{"compound": "reaction of Si(OH)3-OH with HF in water that breaks the Si-O bond", "system": "microsolvated by 2 extra waters, 1 mol/L etchant, associative route", "method": "LC-ωPBE-D3(BJ)/SMD//B3LYP-D4", "remark": "this method missed its lab check; the change with temperature is unreliable", "log10 of the Eyring rate constant per bond (s⁻¹) at 80 °C and 1 M etchant": 0.9}
{"compound": "B–O hydrolysis assisted by H2SO4(aq) in borosilicate glass modeled as the B(OH)2–OSi(OH)3 cluster", "system": "3 extra explicit H2O, [preassociated etchant] = 1 M, associative mechanism", "method": "r2SCAN-D4/SMD//B3LYP-D4", "remark": "this method missed its lab check; the change with temperature is unreliable", "log₁₀(k_TST/s⁻¹) per bond (80 °C, [preassociated etchant] = 1 M)": 4.0, "log₁₀(k_TST/s⁻¹) per bond (160 °C, [preassociated etchant] = 1 M)": 3.6}
{"compound": "B-O cleavage by aqueous HF2⁻ etchant in a B(OH)2-OSi(OH)3 cluster model of BSG (borosilicate glass)", "system": "microsolvated by 3 extra waters, 1 mol/L etchant, associative route", "method": "ωB97M-V/C-PCM//B3LYP-D4", "remark": "this method missed its lab check; the change with temperature is unreliable; a lower path may exist", "log10 of the Eyring rate constant per bond (s⁻¹) at 80 °C and 1 M etchant": 6.0}
{"compound": "aqueous AlF2(H2O)-OAl(OH)2(H2O) + HF2⁻ reaction (Al–O cleavage, Al2O3 cluster model)", "system": "plus 3 explicit H2O, etchant conc. 1 M, route beginning with attachment of the incoming group to the metal", "method": "LC-ωPBE-D3(BJ)/SMD//B3LYP-D4", "remark": "this method missed its lab check; the change with temperature is unreliable; the metal has fewer neighbors than in many solids, so may react far more easily than its film; the metal may hold too few waters; ωB97M-V's barriers on metals are below measured ones; forms with a further bridge, which can be much lower, were left out", "log10 of the Eyring rate constant per bond (s⁻¹) at 80 °C and 1 M etchant": 8.1}
{"compound": "aqueous cleavage of the Si-H bond of Si(OSiH3)3-H (a cluster model of silicon's native oxide) by OH⁻ with N(CH3)4⁺", "system": "3 extra explicit H2O, [preassociated etchant] = 1 M, associative mechanism", "method": "LC-ωPBE-D3(BJ)/SMD//B3LYP-D4", "remark": "this method missed its lab check; the change with temperature is unreliable", "log₁₀(k_TST/s⁻¹) per bond (80 °C, [preassociated etchant] = 1 M)": 3.8}
{"compound": "SiF3-NHSiH3 + H2SO4 reaction in water (Si–N bond breaking, silicon nitride cluster model)", "system": "3 extra explicit H2O, [preassociated etchant] = 1 M, associative mechanism", "method": "LC-ωPBE-D3(BJ)/SMD//B3LYP-D4", "remark": "this method missed its lab check; the change with temperature is unreliable; rough, as its top isn't a saddle; ωB97M-V's Si-N barriers are far below those from measured etch rates", "log₁₀(k_TST/s⁻¹) per bond (80 °C, [preassociated etchant] = 1 M)": 4.8, "log₁₀(k_TST/s⁻¹) per bond (160 °C, [preassociated etchant] = 1 M)": 4.5}
{"compound": "peracetic acid (PAA) oxidation of the Si–Si bond of the Si model cluster Si(SiH3)F2–SiH3 in aqueous solution", "system": "multistep oxidation in 1 M etchant with 3 extra explicit solvent waters", "method": "ωB97M-V/C-PCM//B3LYP-D4", "remark": "this method missed its lab check; the change with temperature is unreliable", "log10 of the Eyring rate constant per bond (s⁻¹) at 80 °C and 1 M etchant": 0.6}
{"compound": "aqueous cleavage of the Si-Si bond of SiH3-SiH3 (a cluster model of silicon) by two HF", "system": "3 additional explicit water molecules, 1 M preassociated etchant, direct pathway without adduct formation", "method": "r2SCAN-D4/SMD//B3LYP-D4", "remark": "this method missed its lab check; the change with temperature is unreliable", "log₁₀(k_TST/s⁻¹) per bond (80 °C, [preassociated etchant] = 1 M)": -5.4}
{"compound": "oxidation of the Si–H bond in Si(OH)2F-H by peracetic acid in aqueous solution", "system": "multistep oxidation in 1 M etchant with 3 extra explicit solvent waters", "method": "ωB97M-V/C-PCM//B3LYP-D4", "remark": "this method missed its lab check; the change with temperature is unreliable; probably too high, as this functional overestimates saddles with a long O-O bond", "log10 of the Eyring rate constant per bond (s⁻¹) at 80 °C and 1 M etchant": -4.1}
{"compound": "aqueous Si(OH)F2-OSiH3 + H2PO4⁻ reaction (Si–O cleavage, SiO2 cluster model)", "system": "microsolvated by 3 extra waters, 1 mol/L etchant, associative route", "method": "LC-ωPBE-D3(BJ)/SMD//B3LYP-D4", "remark": "this method missed its lab check; the change with temperature is unreliable", "log10 of the Eyring rate constant per bond (s⁻¹) at 80 °C and 1 M etchant": 6.8, "log10 of the Eyring rate constant per bond (s⁻¹) at 160 °C and 1 M etchant": 6.2}
{"compound": "oxidative attack of H2O2 on the Ga–As bond of the GaCl2(H2O)–AsH2 cluster model of GaAs in water", "system": "multistep oxidation in 1 M etchant with 3 extra explicit solvent waters", "method": "r2SCAN-D4/SMD//B3LYP-D4", "remark": "this method missed its lab check; the change with temperature is unreliable; B3LYP-D4 and ωB97M-V disagree, so the saddle may be misplaced; the metal has fewer neighbors than in many solids, so may react far more easily than its film; the metal may hold too few waters; ωB97M-V's barriers on metals are below measured ones", "log10 of the Eyring rate constant per bond (s⁻¹) at 80 °C and 1 M etchant": 4.9}
{"compound": "the aqueous cleavage of the Si-O bond of Si(OSiH3)2(OH)-OH (a cluster model of SiO2) by HF", "system": "3 further explicit waters, etchant at 1 mol/L, associative path", "method": "PBE0-D3(BJ)/SMD//B3LYP-D4", "remark": "this method missed its lab check; the change with temperature is unreliable", "log10 of the Eyring rate constant per bond (s⁻¹) at 80 °C and 1 M etchant": 2.7}
{"compound": "aqueous reaction between the NH2O⁻ anion and SiH(SiH3)2-H (a cluster analogue of silicon) that breaks the Si–H bond", "system": "microsolvated by 3 extra waters, 1 mol/L etchant, associative route", "method": "r2SCAN-D4/SMD//B3LYP-D4", "remark": "this method missed its lab check; the change with temperature is unreliable", "log10 of the Eyring rate constant per bond (s⁻¹) at 80 °C and 1 M etchant": 2.2}
{"compound": "the aqueous oxidation of the Si-As bond of SiH2(OH)-AsH2 (a cluster model of arsenic-doped silicon) by H2O2", "system": "3 further explicit waters, etchant at 1 mol/L, multistep oxidation", "method": "ωB97M-V/C-PCM//B3LYP-D4", "remark": "this method missed its lab check; the change with temperature is unreliable", "log10 of the Eyring rate constant per bond (s⁻¹) at 80 °C and 1 M etchant": -4.0}
{"compound": "water attack on Si(OH)3-F with Si–F bond rupture in aqueous media", "system": "3 additional explicit water molecules, pure water, associative mechanism", "method": "r2SCAN-D4/SMD//B3LYP-D4", "remark": "this method missed its lab check; the change with temperature is unreliable", "log₁₀(k_TST/s⁻¹) per bond (pure H₂O, 80 °C)": 1.5, "log₁₀(k_TST/s⁻¹) per bond (pure H₂O, 160 °C)": 1.9}
{"compound": "the aqueous cleavage of the Si-O bond of Si(OSiH3)(OH)F-OSiH3 (a cluster model of SiO2) by acid hydrolysis with H3O⁺", "system": "3 further explicit waters, etchant at 1 mol/L, associative path", "method": "PBE0-D3(BJ)/SMD//B3LYP-D4", "remark": "this method missed its lab check; the change with temperature is unreliable; probably too high, as the hydronium must stay beside the bond", "log10 of the Eyring rate constant per bond (s⁻¹) at 80 °C and 1 M etchant": -1.0, "log10 of the Eyring rate constant per bond (s⁻¹) at 160 °C and 1 M etchant": -0.6}